Computed values

Within r2SCAN+rVV10, Nb2ReSe4Te2 (P3m1) is found to have a mean atomic volume of 24 A^3/atom. tetragonal Na2InGaSe4 (#82) was studied in OFR2, where its mean atomic volume equals 28 A^3/atom. Within PET-OMat-S (machine-learned potential), monoclinic Sc2Zr3Co2 (#12) (at 6 GPa) is found to have a mean atomic volume of 18 A^3/atom. Within DFT-LDA, tetragonal HfTiNbGa (#99) is found to have a mean atomic volume of 17 A^3/atom. Within vdW-DF-cx, cubic La3RuSn (#221) is found to have a mean atomic volume of 32 A^3/atom. Within DFT (PBEsol), Ag3TeSe4 (C2/m) (C2/m order with 42% unlike pairs) is found to have a mean atomic volume of 21 A^3/atom. Within DFT (r2SCAN), La2InO2 (I4/mmm) (+0.8% biaxial strain in the (001) plane) is found to have a mean atomic volume of 24 A^3/atom. Within HSE12s, Ba2Pt2Pd2As3 (I-4m2) is found to have a mean atomic volume of 22 A^3/atom. Within SevenNet-l3i5 (machine-learned potential), Ga3B3As4Sb2 (P3m1) is found to have a mean atomic volume of 20 A^3/atom. hexagonal Ba3Ti2O3S4 (#173) was studied in hybrid DFT (HSE06), where its mean atomic volume equals 23 A^3/atom. monoclinic Cd2Hg3ZnS6 (#8) (at 4 GPa) was studied in PET-OMat-S (machine-learned potential), where its mean atomic volume equals 24 A^3/atom. rhombohedral InAlSb2 (#160) was studied in DFT (PBEsol), where its mean atomic volume equals 32 A^3/atom. Within DFT (PBEsol), orthorhombic Ge2SnSiO8 (#47) is found to have a mean atomic volume of 10 A^3/atom. Within DFT (r2SCAN), rhombohedral Mg2Cd5Te7 (#160) is found to have a mean atomic volume of 35 A^3/atom. Within DFT (r2SCAN), rhombohedral Ni3ZnO7 (#148) (+1% biaxial strain in the (0001) plane) is found to have a mean atomic volume of 10 A^3/atom. monoclinic Mg2SSe (#15) was studied in DFT (r2SCAN), where its mean atomic volume equals 19 A^3/atom.